DFT results

formula; symmetry; method; remark; total magnetic moment per atom [Bohr magnetons per atom]
Hf4NbGe4 (hafnium niobium germanide); Pnma; r²SCAN; -; 0.00
BaSn2P2 (barium tin phosphide); R-3m; r2SCAN+rVV10; -; 0.00
Sc2SnTe4 (scandium tin telluride); Pnma; r2SCAN+rVV10; -; 0.00
S1 Se1 Sn2; P2_1/m; r²SCAN; -; 0.00
tetragonal TlInTe2; I4/mcm; r²SCAN; -; 0.00
SrGa2O4 (strontium gallium oxide); P2_1/m; r²SCAN; -; 0.00
Ca4Nb25O40; P2/m; r²SCAN; -; 0.00
Cd2 S1 Se2 Zn1; Imm2; r2SCAN+rVV10; -; 0.00
Cd2SnSiAs4; I-4; r²SCAN; -; 0.00
Hf5Ge3 (hafnium germanide); P6_3/mcm; r2SCAN+rVV10; -; 0.00
La4Ru3; C2/m; r²SCAN; -; 0.00
Cd3ZnSe4; I-42m; r2SCAN+rVV10; -; 0.00
Pu2ZnGa3; P63/mmc; r²SCAN; the magnetic order is undecided; 1.90
Sc4Pd3Cu; P4/mmm; r²SCAN; -; 0.00
Ba3Ga3N5 (barium gallium nitride); C2/c; PBE0; -; 0.00
Cu3 P1 S2 Se2; Pmn2_1; r²SCAN; -; 0.00